* Zr₂CN in P3m1: PET-OMAD-S (machine-learned potential) volume 12.3 Å^3/atom
* ScZn2Te3F in P-6m2: PBEsol volume 20.6 Å^3/atom